{"formula": "InSb", "observed": "a = 6.48 Å (cubic), density = 5.7751 g/cm³ (zincblende, 300 K)", "xc": "PBEsol", "cell parameter a [angstrom]": 6.498, "density [g cm⁻³]": 5.728, "average nearest-neighbor distance ⟨d_NN⟩ [angstrom]": 2.814, "average distance between In and its 4 nearest neighbours [angstrom]": 2.814}